amorphous In-Zn oxide (In:Zn = 5:1), In atom (bonded to 5 O; 3.63 Å from the defect) at interstitial H (charge -1; as H on metal; nearest metals In at 1.9 Å, In at 1.9 Å, In at 3.1 Å, In at 3.3 Å and Zn at 3.4 Å); HSE06 on r²SCAN geometries (remark: such values missed their lab check, which had only other elements; a learned potential made the glass; usually not the lowest form at this charge); QCC C_Q for In-115: 227 MHz
amorphous 3:1:1 indium-gallium-zinc oxide, In atom (bonded to 5 O; 3.32 Å from the defect) at an O vacancy with one H 2.7 Å away (charge -1; as H on metal; the missing O was bonded to 2 In and 1 Ga; the metals nearest to the vacant site are In at 1.5 Å, Ga at 1.7 Å, In at 2.9 Å, Zn at 3.2 Å and In at 3.3 Å); HSE06 on r²SCAN geometries (remark: such values missed their lab check, which had only other elements; a learned potential made the glass; metals trap two of the electrons, and in HSE06 such forms are almost never as stable as charge +1; includes a lasting rearrangement of the glass); QCC C_Q for In-115: 165 MHz
In2O3 in the amorphous phase, In atom (bonded to 6 O at 2.14 to 2.32 Å), defect-free, quenched sample 5; r²SCAN with semicore states (remark: such values missed their lab check, which had only other elements; a learned potential made the glass); QCC C_Q for In-115: 66 MHz
amorphous In-Ga-Zn oxide (In:Ga:Zn = 3:2:1), In atom (bonded to 6 O at 2.11 to 2.28 Å) (the lower in coupling of 2 such), defect-free, quenched sample 5; LAK on r²SCAN geometries (remark: such values missed their lab check, which had only other elements; a learned potential made the glass); QCC C_Q for In-115: 82 MHz
amorphous In-Zn oxide (In:Zn = 2:1), In atom (bonded to 5 O; 2.87 Å from the defect) at interstitial H (charge -1; as H on metal; nearest metals Zn at 1.6 Å, Zn at 1.7 Å, In at 2.9 Å, In at 3.3 Å and Zn at 3.6 Å); r2SCAN (remark: such values missed their lab check, which had only other elements; a learned potential made the glass; usually not the lowest form at this charge; includes a lasting rearrangement of the glass); QCC C_Q for In-115: 231 MHz; ηQ: 0.40
amorphous 2:1:2 indium-gallium-zinc oxide, In atom (bonded to 6 O; 3.73 Å from the defect) at an O vacancy holding one H (charge -1; as H on metal; the missing O was bonded to 1 Ga and 3 Zn; nearest metals Zn at 1.7 Å, Ga at 2.1 Å, Zn at 2.5 Å, Zn at 2.8 Å and In at 2.8 Å); LAK on r²SCAN geometries (remark: such values missed their lab check, which had only other elements; a learned potential made the glass; it may ionize in a larger cell; metals trap two of the electrons, and in HSE06 such forms are almost never as stable as charge +1); QCC C_Q for In-115: 200 MHz
amorphous InZnO_x (In/Zn = 1/2), In atom (bonded to 5 O at 2.02 to 2.26 Å), defect-free, quenched sample 5; r²SCAN with semicore states (remark: such values missed their lab check, which had only other elements; a learned potential made the glass; the sign means little, as η is near 1); QCC C_Q for In-115: 275 MHz
amorphous 2:1:3 indium-gallium-zinc oxide, In atom (with a share of the trapped electrons; neighbours O at 2.08, 2.30, 2.30, 2.37 and 2.51 Å; nearest metal In at 2.72 Å; 4.16 Å from the defect) at interstitial H (charge -1; as a hydroxyl; nearest metals Ga at 2.3 Å, Zn at 2.6 Å, Ga at 2.6 Å, In at 2.8 Å and In at 2.8 Å); r2SCAN (remark: such values missed their lab check, which had only other elements; a learned potential made the glass; metals trap two of the electrons, and in HSE06 such forms are almost never as stable as charge +1; includes a lasting rearrangement of the glass); QCC C_Q for In-115: -441 MHz; ηQ: 0.33